Computed values

RuMo7 in Im-3m was studied in HSE06, where its mean density of states in a window of roughly ±0.2 eV centred on E_F equals 0.790 states/eV per atom, its G_H equals 125.3 GPa, its VRH Young's modulus equals 329.1 GPa, its second-order elastic constant C11 equals 483.2 GPa, its second-order elastic constant C12 equals 199.5 GPa and its second-order elastic constant C44 equals 115.3 GPa.

Within r2SCAN+SOC, In7Te in Fm-3m (+1.6% uniaxial strain along [111]) (remark: doubtful: the k-mesh, or the interpolation on it, may be too coarse) is found to have a mean density of states in a window of roughly ±0.2 eV centred on E_F of 0.360 states/eV per atom.

Hf2IrGe2 in P4/mbm (on the lattice of Ta2IrGe2) was studied in BEEF-vdW, where its mean density of states in a window of roughly ±0.2 eV centred on E_F equals 0.455 states/eV per atom.

Mo2NbSe2Te4 in P3m1 was studied in LDA, where its mean density of states in a window of roughly ±0.2 eV centred on E_F equals 0.456 states/eV per atom.

Within optB88-vdW, Pt3Ta in Pm-3m ((110) biaxial strain, ε = +2%) is found to have a mean density of states in a window of roughly ±0.2 eV centred on E_F of 1.277 states/eV per atom and a mean Fermi speed of 2.459 10⁵ m/s.

CrPdAu6 in C2/m was studied in optB88-vdW, where its mean density of states in a window of roughly ±0.2 eV centred on E_F equals 0.387 states/eV per atom, its spin polarisation in the vicinity of the Fermi level equals 6.02 % and its maximum local spin moment equals 3.893 μB.

InMg in C2/m was studied in vdW-DF-cx, where its mean density of states in a window of roughly ±0.2 eV centred on E_F equals 0.421 states/eV per atom.

Within rVV10, Rh3Pu in Pm-3m ((110) biaxial strain, ε = +1%) is found to have a mean density of states in a window of roughly ±0.2 eV centred on E_F of 4.023 states/eV per atom, a mean Fermi speed of 1.113 10⁵ m/s, an E_strain of 2.760 meV atom⁻¹ and a direction-averaged in-plane stress σ_ip (positive for tension) of 2.765 GPa.